TaWS2Se2 (P3m1), I substituting for Se (next to 3 W), 1 in 8 / rVV10 (remark: doubtful: the cells may differ in a second way, such as a distortion that only some of them made, so their differences needn't come from the stated change) / density of electronic states g(E) within roughly 0.4 eV on either side of the Fermi level 0.409 states/eV per atom
HfTa2C3 (Immm, #71), point defect Vac(Hf)^0, 30-atom cell / r²SCAN / density of electronic states g(E) within roughly 0.4 eV on either side of the Fermi level 0.224 states/eV per atom